Calculated properties

tetragonal Ni3Pt4Si (I4/mmm) by r2SCAN meta-GGA => Drude plasma frequency 5.04 eV, rms Fermi velocity ⟨v_F²⟩^(1/2) 3.47 ×10⁵ m/s, ρ_0 × λ 9.12 ×10⁻¹⁶ Ω m², minimum plasma frequency 5.01 eV, max. plasma freq. 5.10 eV, product of bulk resistivity and mean free path (ρ_0λ) along the optimal axis 8.04 ×10⁻¹⁶ Ω m²
tetragonal Mg2Pt8As (P4/mmm) by r2SCAN meta-GGA => reflectance at a wavelength of 450 nm 64 %, reflectance at a wavelength of 550 nm 65 %, reflectance at a wavelength of 633 nm 68 %, reflectance at a wavelength of 650 nm 69 %